Calculated properties

We ran DFT (LDA) on a two-dimensional crystal of Janus PtSSe (P3m1) (1-layer-thick film) (remark: doubtful: it includes the strain energy of another functional's geometry) and found that its E_form is -0.37 eV/atom. When GeSiCSn (R3m) is calculated with MACE-MPA-0 (machine-learned potential), the E_form is 0.35 eV/atom. When tetragonal In4As2PSb (P-42m) is calculated with LAK, the E_form is -0.39 eV/atom. We ran DFT (LDA) on Ta4HfNbC6 (Cmmm) (remark: doubtful: it includes the strain energy of another functional's geometry) and found that its E_form is -0.71 eV/atom.